## wurtzite lithium fluoride in P6_3mc
GLLB-SC results
calculated smallest valence-to-conduction band gap at the same k-point: 13.58 eV
lab value: LiF (Fm-3m): band gap 13.6 eV (direct)

## zinc-blende SnGe
LDA results
remark: doubtful: it includes the strain energy of another functional's geometry
formation energy per atom: 0.0 eV/atom